Computed values

When wurtzite cadmium(II) selenide(10-10) (14.9 Å thick) is calculated with HSE06@PBE, the electron affinity is 4.38 eV. As measured, CdSe (P63mc) has an electron affinity of 4.95 eV (approximate value).